cubic Ba$_2$Hf$_2$Si$_3$O$_{12}$ in #198 was studied in r2SCAN, harmonic, where its minimum optical phonon frequency at q = 0 (r2SCAN, imaginary given as negative) equals -48 cm-1, its highest Γ-point phonon frequency without LO-TO splitting (r2SCAN) equals 1113 cm-1, its ω$_{min}$ at cell-doubling q-points (r2SCAN, negative if imaginary) equals -61 cm-1, its frequency of the leading phonon instability in r²SCAN (negative, 0 if no mode is unstable) equals -61 cm-1 and its max. phonon freq. (r2SCAN) equals 1116 cm-1.
Within r2SCAN, harmonic, tetragonal ordered Sn$_{0.1}$Ge$_{0.5}$Si$_{0.4}$ in #82 is found to have a minimum optical phonon frequency at q = 0 (r2SCAN, imaginary given as negative) of 102 cm-1, a highest Γ-point phonon frequency without LO-TO splitting (r2SCAN) of 404 cm-1, an ω$_{min}$ at cell-doubling q-points (r2SCAN, negative if imaginary) of 69 cm-1, a frequency of the leading phonon instability in r²SCAN (negative, 0 if no mode is unstable) of 0 cm-1, a max. phonon freq. (r2SCAN) of 404 cm-1 and an average phonon frequency ⟨ω⟩ calculated with r2SCAN of 240 cm-1.